Calculated properties

Al(CH3)2Cl/Re(0001) (clean surface), coverage 0.95 per nm², intact by rev-vdW-DF2 (remark: the same calculation in r2SCAN+rVV10 missed its lab check; counts from the monomer, though the vapour can be largely dimers; at best metastable, as a reacted form is lower in r2SCAN+rVV10) → adsorption energy (negative if bound) -1.90 eV
silicon, Cl_i, charge +1, C2 symmetry by RPBE at r2SCAN's lattice (remark: further local modes may be missing) → mean distance from Cl to 2 Si neighbours (for the defect's Cl, 64-site cell, one k-point) 2.166 Å